Relaxed structures from a DFT study of the gas-phase ligand exchange HfH3(CH3O) + SiH4 → HfH4 + SiH3OCH3

They can include metastable forms and fragments. Learned potentials proposed many of the starting structures.

The products' complex (1 C, 10 H, 1 Hf, 1 O and 1 Si atoms, singlet), relaxed in ωB97X-D3(BJ):
14
pbc="F F F"
Hf 1.781 0.492 -0.126
C -0.705 -0.849 1.422
H -1.467 -0.213 1.892
H -1.135 -1.828 1.17
H 0.143 -0.981 2.11
O -0.213 -0.217 0.229
H 2.849 1.452 -1.32
H 1.768 1.509 1.438
H 2.593 -1.173 0.103
Si -1.195 0.227 -1.136
H -1.013 -0.561 -2.376
H -2.469 -0.325 -0.55
H -1.489 1.67 -1.3
H 0.551 0.797 -1.556
